First-principles data

SiCl₂F₂ on the Ni/Si-terminated NiSi(010) surface (b < a < c setting)
functional: detailed balance with unit sticking on r2SCAN+rVV10//rev-vdW-DF2
remark: the same calculation in rev-vdW-DF2 missed its lab check on binding energies
log10 k_des (s⁻¹) at 200 °C: 12.6
log10 k_des (s⁻¹) at 300 °C: 13.1
log10 k_des (s⁻¹) at 400 °C: 13.4

adsorbed AlF on Al-terminated NiAl(100)
functional: detailed balance with unit sticking on r2SCAN+rVV10//rev-vdW-DF2
remark: the same calculation in rev-vdW-DF2 missed its lab check on binding energies
log10 k_des (s⁻¹) at 200 °C: -14.1
log10 k_des (s⁻¹) at 300 °C: -8.9
log10 k_des (s⁻¹) at 400 °C: -5.3

surface-bound BH₂N(C(CH₃)(NCH(CH₃)₂))(CH(CH₃)₂) on the Co(0001) slab
functional: detailed balance with unit sticking on r2SCAN+rVV10//rev-vdW-DF2
remark: the same calculation in rev-vdW-DF2 missed its lab check on binding energies; a lower, chelated state may have been missed
log10 k_des (s⁻¹) at 400 °C: 0.3

Al(C₂H₅)I₂ adsorbate on D0₂₃-type ZrAl₃(110), Al termination
functional: detailed balance with unit sticking on RPBE//rev-vdW-DF2
remark: the same calculation in rev-vdW-DF2 missed its lab check on binding energies; some starts fell apart, so it may be short-lived
log10 k_des (s⁻¹) at 200 °C: 6.8
log10 k_des (s⁻¹) at 300 °C: 8.7
log10 k_des (s⁻¹) at 400 °C: 10.0

Al(acac)(CH₃)₂* on Al-terminated Ni₂Al₃(10-11), acac: acetylacetonate
functional: detailed balance with unit sticking on rev-vdW-DF2
remark: this method missed its lab check on binding energies
log10 k_des (s⁻¹) at 200 °C: -8.3
log10 k_des (s⁻¹) at 300 °C: -3.3
log10 k_des (s⁻¹) at 400 °C: 0.2

CH3N(CH3)CH2C(CH3)O adsorbed on Al/Cu-terminated θ-CuAl2(101)
functional: detailed balance with unit sticking on r2SCAN+rVV10//rev-vdW-DF2
remark: the same calculation in rev-vdW-DF2 missed its lab check on binding energies
log10 k_des (s⁻¹) at 200 °C: -4.5
log10 k_des (s⁻¹) at 300 °C: -0.2
log10 k_des (s⁻¹) at 400 °C: 2.8

CH3F adsorbed on Si-terminated ZrSi2(021) (axes c < a < b)
functional: detailed balance with unit sticking on rev-vdW-DF2
remark: this method missed its lab check on binding energies
log10 k_des (s⁻¹) at 200 °C: 12.3
log10 k_des (s⁻¹) at 300 °C: 12.6
log10 k_des (s⁻¹) at 400 °C: 12.8

CH₃CH₂CH₃ on the Co/Si-terminated (110) surface of CoSi₂
functional: detailed balance with unit sticking on r2SCAN+rVV10//rev-vdW-DF2
remark: the same calculation in rev-vdW-DF2 missed its lab check on binding energies
log10 k_des (s⁻¹) at 200 °C: 11.1
log10 k_des (s⁻¹) at 300 °C: 11.8
log10 k_des (s⁻¹) at 400 °C: 12.2

AlCl₃(ads) on Ni(111)
functional: detailed balance with unit sticking on rev-vdW-DF2
remark: this method missed its lab check on binding energies; some starts fell apart, so it may be short-lived
log10 k_des (s⁻¹) at 200 °C: -2.6
log10 k_des (s⁻¹) at 300 °C: 0.6
log10 k_des (s⁻¹) at 400 °C: 2.8

Ir(C2H4)2Cp adsorbed on Ir(100)
functional: detailed balance with unit sticking on r2SCAN+rVV10//rev-vdW-DF2
remark: the same calculation in rev-vdW-DF2 missed its lab check on binding energies
log10 k_des (s⁻¹) at 200 °C: -3.7
log10 k_des (s⁻¹) at 300 °C: 0.0
log10 k_des (s⁻¹) at 400 °C: 2.5

HfCp2Cl2 adsorbed on Hf/N-terminated HfN(100)
functional: detailed balance with unit sticking on RPBE//rev-vdW-DF2
remark: the same calculation in rev-vdW-DF2 missed its lab check on binding energies
log10 k_des (s⁻¹) at 200 °C: 11.3
log10 k_des (s⁻¹) at 300 °C: 12.3
log10 k_des (s⁻¹) at 400 °C: 13.0

AlH2(acac) adsorbed on Al/Cu-terminated η2-CuAl(001) (axes b < c < a), acac: acetylacetonate
functional: detailed balance with unit sticking on r2SCAN+rVV10//rev-vdW-DF2
remark: the same calculation in rev-vdW-DF2 missed its lab check on binding energies
log10 k_des (s⁻¹) at 200 °C: -10.5
log10 k_des (s⁻¹) at 300 °C: -5.2
log10 k_des (s⁻¹) at 400 °C: -1.5

CH₂CNH on the Al/Ru-terminated (110) surface of RuAl
functional: detailed balance with unit sticking on r2SCAN+rVV10//rev-vdW-DF2
remark: the same calculation in rev-vdW-DF2 missed its lab check on binding energies; the slab's lower magnetic state isn't used
log10 k_des (s⁻¹) at 200 °C: -11.2
log10 k_des (s⁻¹) at 300 °C: -6.1
log10 k_des (s⁻¹) at 400 °C: -2.5

Ti(N(CH3)2)2Cl2 adsorbed on Si/Ti-terminated C54-TiSi2(131) (axes a < b < c)
functional: detailed balance with unit sticking on r2SCAN+rVV10//rev-vdW-DF2
remark: the same calculation in rev-vdW-DF2 missed its lab check on binding energies
log10 k_des (s⁻¹) at 200 °C: -15.6
log10 k_des (s⁻¹) at 300 °C: -9.2
log10 k_des (s⁻¹) at 400 °C: -4.7

SiH3Br adsorbed on Sc/Si-terminated ScSi(010) (axes c < a < b)
functional: detailed balance with unit sticking on RPBE//rev-vdW-DF2
remark: the same calculation in rev-vdW-DF2 missed its lab check on binding energies; some starts fell apart, so it may be short-lived
log10 k_des (s⁻¹) at 200 °C: 6.2
log10 k_des (s⁻¹) at 300 °C: 7.9
log10 k_des (s⁻¹) at 400 °C: 9.1

CH₃OH adsorbate on the Si termination of HfSi(210) (axis convention b < c < a)
functional: detailed balance with unit sticking on rev-vdW-DF2
remark: this method missed its lab check on binding energies
log10 k_des (s⁻¹) at 200 °C: 4.5
log10 k_des (s⁻¹) at 300 °C: 6.4
log10 k_des (s⁻¹) at 400 °C: 7.8